amorphous In-Ga-O with In:Ga = 1:5, O atom (neighbours Ga at 1.85 Å (which has 5 O), Ga at 1.88 Å (5 O), Ga at 1.94 Å (4 O); 2.62 Å from the defect) at an O vacancy (charge 0; the missing O was bonded to 3 Ga; nearest metals Ga at 1.5 Å, Ga at 1.6 Å, Ga at 2.1 Å, Ga at 3.3 Å and Ga at 3.4 Å) by r2SCAN (remark: such values missed their lab check; a learned potential made the glass) -> ¹⁷O quadrupole coupling constant (C_Q) 5.96 MHz, electric field gradient asymmetry parameter 0.42
amorphous In-Ga-O with In:Ga = 2:1, O atom (bonded to 2 In and 1 Ga; 3.75 Å from the defect) at an O vacancy holding two H (charge 0; as two H on metals; the missing O was bonded to 2 In and 1 Ga; nearest metals Ga at 1.9 Å, In at 2.0 Å, In at 2.1 Å, In at 3.4 Å and In at 3.8 Å) by LAK on r2SCAN geometries (remark: such values missed their lab check; a learned potential made the glass; the structure isn't a minimum in HSE06; includes a lasting rearrangement of the glass) -> ¹⁷O quadrupole coupling constant (C_Q) 3.90 MHz